Computed values

TiHCl (space group R-3m) by r2SCAN → bulk modulus K 24 GPa